Calculated properties

a single Ge adatom on Ag(111) | transition-state theory on PBEsol with r2SCAN+rVV10's prefactor (remark: the same calculation in r2SCAN+rVV10 missed its lab check on barriers) | single-path hopping rate in the most favorable direction at 25 °C 5.7e+10 s⁻¹
single oxygen atom on the (110) face of iridium | transition-state theory on RPBE with PBEsol's prefactor (remark: the same calculation in r2SCAN+rVV10 missed its lab check on barriers) | single-path hopping rate in the most favorable direction at 25 °C 56 s⁻¹ | single-path hopping rate in the most favorable direction at 100 °C 11000 s⁻¹ | single-path hopping rate in the most favorable direction at 250 °C 4.8e+06 s⁻¹ | single-path hopping rate in the most favorable direction at 400 °C 1.4e+08 s⁻¹
isolated Co atom on Pt(111) precovered with 1/4 monolayer of N | transition-state theory on r2SCAN+rVV10 (remark: not checked against measurements; a lower route may have been missed; the added element's arrangement is assumed; the prefactor is assumed, and may be tenfold off) | single-path hopping rate in the most favorable direction at 25 °C 900 s⁻¹ | single-path hopping rate in the most favorable direction at 100 °C 110000 s⁻¹ | single-path hopping rate in the most favorable direction at 250 °C 2.7e+07 s⁻¹ | single-path hopping rate in the most favorable direction at 400 °C 6.2e+08 s⁻¹
a single Au adatom on Al(111) under 3% of biaxial compression | transition-state theory on PBEsol with r2SCAN+rVV10's prefactor (remark: not checked against measurements) | single-path hopping rate in the most favorable direction at 25 °C 3.3e+10 s⁻¹